Calculations on AlP (F-43m) with C on 6.25% of the Al sites (1.5×10²¹ cm⁻³) (periodic array of neutral dopants, at the undoped r2SCAN lattice, no spin-orbit coupling) with HSE06 on r2SCAN geometries (remark: not checked against measurements) yield a calculated mean energy of the in-gap dopant band (majority spin, VBM = 0) of 1.78 eV, a calculated onset of the in-gap majority-spin impurity band (VBM set to zero) of 1.54 eV, a calculated top of the spin-up (majority) in-gap impurity band, referenced to the valence band top of 1.87 eV, a proportion of majority-spin in-gap impurity band states occupied by electrons of 99 %, a degree of localisation on C of the majority-spin impurity band in the gap of 23 % and a projection of the spin-up (majority) in-gap impurity band onto the atoms adjacent to C of 40 %.

With HSE06 on r2SCAN geometries, we obtain for heavily doped AlAs (F-43m) with 3.12% substitution of Al by Ge ([Ge] = 6.8×10²⁰ cm⁻³) (periodic neutral impurities, r2SCAN lattice of the undoped host, spin-orbit coupling neglected) (remark: not checked against measurements) a calculated mean energy of the in-gap dopant band (majority spin, VBM = 0) of 1.78 eV, a calculated onset of the in-gap majority-spin impurity band (VBM set to zero) of 1.43 eV, a calculated top of the spin-up (majority) in-gap impurity band, referenced to the valence band top of 1.88 eV, a proportion of majority-spin in-gap impurity band states occupied by electrons of 100 %, a degree of localisation on Ge of the majority-spin impurity band in the gap of 31 % and a projection of the spin-up (majority) in-gap impurity band onto the atoms adjacent to Ge of 42 %.

Calculations on C-substituted GaAlAs$_{2}$ (P-4m2, 12.5% of the Al sublattice, dopant concentration 1.4×10²¹ cm⁻³) (ordered alloy, periodic dopants in charge state q = 0, undoped lattice parameters from r2SCAN, w/o SOC) with HSE06 on r2SCAN geometries (remark: not checked against measurements) yield a calculated mean energy of the in-gap dopant band (majority spin, VBM = 0) of 1.38 eV, a calculated onset of the in-gap majority-spin impurity band (VBM set to zero) of 0.82 eV, a calculated top of the spin-up (majority) in-gap impurity band, referenced to the valence band top of 1.52 eV, a proportion of majority-spin in-gap impurity band states occupied by electrons of 75 %, a degree of localisation on C of the majority-spin impurity band in the gap of 21 % and a projection of the spin-up (majority) in-gap impurity band onto the atoms adjacent to C of 38 %.

With LAK on r2SCAN+rVV10 geometries, we obtain for 2H-MoS2 (P63/mmc) with I on 1% of the S sites (3.7×10²⁰ cm⁻³) (bulk layered crystal, periodic array of neutral dopants, at the undoped r2SCAN+rVV10 lattice, no spin-orbit coupling) (remark: not checked against measurements; its carriers are neither clearly free nor bound) a calculated mean energy of the in-gap dopant band (majority spin, VBM = 0) of 0.96 eV, a calculated onset of the in-gap majority-spin impurity band (VBM set to zero) of 0.89 eV, a calculated top of the spin-up (majority) in-gap impurity band, referenced to the valence band top of 1.01 eV, a proportion of majority-spin in-gap impurity band states occupied by electrons of 50 %, a degree of localisation on I of the majority-spin impurity band in the gap of 9 % and a projection of the spin-up (majority) in-gap impurity band onto the atoms adjacent to I of 51 %.